Simulation summary

r2SCAN+U gives CoGa2TiO6 [R3] a mean on site force constant (Co) of 190 N/m, a mean on site force constant (Ga) of 255 N/m, a mean on site force constant (Ti) of 360 N/m and a mean on site force constant (O) of 219 N/m. DFT (r2SCAN) predicts that TlVO₂(SO₄)·3H₂O [#4] has a mean on site force constant (Tl) of 30 N/m, a mean on site force constant (V) of 653 N/m, a mean on site force constant (H) of 262 N/m, a mean on site force constant (S) of 1196 N/m and a mean on site force constant (O) of 408 N/m. r2SCAN+U+rVV10 gives LiAgMnI₄ [#82] a mean on site force constant (Li) of 34 N/m, a mean on site force constant (Ag) of 41 N/m, a mean on site force constant (Mn) of 89 N/m and a mean on site force constant (I) of 58 N/m. DFT (r2SCAN) predicts that Sr₂PtTiO₆ [#14] has a mean on site force constant (Sr) of 107 N/m, a mean on site force constant (Pt) of 657 N/m, a mean on site force constant (Ti) of 297 N/m and a mean on site force constant (O) of 199 N/m. DFT (r2SCAN) predicts that V₅Ge₃B [#193] has a mean on site force constant (V) of 210 N/m, a mean on site force constant (Ge) of 201 N/m and a mean on site force constant (B) of 196 N/m. r2SCAN+rVV10 gives K3NbS4 [Pnma] a mean on site force constant (K) of 29 N/m, a mean on site force constant (Nb) of 430 N/m and a mean on site force constant (S) of 121 N/m. DFT (r2SCAN) predicts that La₆RhO₁₂ [#148] has a mean on site force constant (La) of 190 N/m, a mean on site force constant (Rh) of 497 N/m and a mean on site force constant (O) of 131 N/m. r2SCAN+rVV10 predicts that SrBi3 [Pm-3m] has a mean on site force constant (Sr) of 52 N/m and a mean on site force constant (Bi) of 39 N/m. DFT (r2SCAN) gives Na₂Cr₂TiS₆ [#12] a mean on site force constant (Na) of 36 N/m, a mean on site force constant (Cr) of 174 N/m, a mean on site force constant (Ti) of 120 N/m and a mean on site force constant (S) of 131 N/m. r2SCAN+rVV10 predicts that Bi₂Ge₃Te₆ [#160] has a mean on site force constant (Bi) of 72 N/m, a mean on site force constant (Ge) of 68 N/m and a mean on site force constant (Te) of 74 N/m. DFT (r2SCAN) predicts that AgScW₂O₈ [#15] has a mean on site force constant (Ag) of 70 N/m, a mean on site force constant (Sc) of 206 N/m, a mean on site force constant (W) of 743 N/m and a mean on site force constant (O) of 249 N/m. DFT (r2SCAN) predicts that fergusonite lanthanum niobate has a mean on site force constant (La) of 191 N/m, a mean on site force constant (Nb) of 614 N/m and a mean on site force constant (O) of 200 N/m. r2SCAN+rVV10 gives AgSc5Te8 [F-43m] a mean on site force constant (Ag) of 60 N/m, a mean on site force constant (Sc) of 102 N/m and a mean on site force constant (Te) of 92 N/m. DFT (r2SCAN) predicts that SrCoOSe [#186] has a mean on site force constant (Sr) of 108 N/m, a mean on site force constant (Co) of 159 N/m, a mean on site force constant (O) of 152 N/m and a mean on site force constant (Se) of 113 N/m. r2SCAN+rVV10 predicts that Ba₂SrAl₂As₄ [#12] has a mean on site force constant (Ba) of 55 N/m, a mean on site force constant (Sr) of 90 N/m, a mean on site force constant (Al) of 123 N/m and a mean on site force constant (As) of 105 N/m. DFT (r2SCAN) predicts that BaLa₂CoS₅ [#140] has a mean on site force constant (Ba) of 44 N/m, a mean on site force constant (La) of 113 N/m, a mean on site force constant (Co) of 149 N/m and a mean on site force constant (S) of 97 N/m. r2SCAN+rVV10 gives Ba₃LaScS₆ [#167] a mean on site force constant (Ba) of 71 N/m, a mean on site force constant (La) of 146 N/m, a mean on site force constant (Sc) of 140 N/m and a mean on site force constant (S) of 88 N/m. DFT (r2SCAN) predicts that Sr6Cr9O2S22 [R-3] has a mean on site force constant (Sr) of 54 N/m, a mean on site force constant (Cr) of 210 N/m, a mean on site force constant (O) of 177 N/m and a mean on site force constant (S) of 121 N/m. DFT (r2SCAN) predicts that ScAsO₃ [#160] has a mean on site force constant (Sc) of 262 N/m, a mean on site force constant (As) of 378 N/m and a mean on site force constant (O) of 213 N/m. r2SCAN+rVV10 gives K2Se3 [Cmc21] a mean on site force constant (K) of 31 N/m and a mean on site force constant (Se) of 89 N/m. r2SCAN+U gives CoTi(PO₄)₂ [#2] a mean on site force constant (Co) of 160 N/m, a mean on site force constant (Ti) of 401 N/m, a mean on site force constant (P) of 982 N/m and a mean on site force constant (O) of 349 N/m. r2SCAN+rVV10 predicts that BaYSe₂F [#123] has a mean on site force constant (Ba) of 36 N/m, a mean on site force constant (Y) of 192 N/m, a mean on site force constant (Se) of 85 N/m and a mean on site force constant (F) of 94 N/m. DFT (r2SCAN) predicts that Rb₂NaCo(CN)₆ [#14] has a mean on site force constant (Rb) of 23 N/m, a mean on site force constant (Na) of 45 N/m, a mean on site force constant (Co) of 597 N/m, a mean on site force constant (C) of 741 N/m and a mean on site force constant (N) of 624 N/m. DFT (r2SCAN) gives barium orthovanadate [#166] a mean on site force constant (Ba) of 90 N/m, a mean on site force constant (V) of 824 N/m and a mean on site force constant (O) of 218 N/m.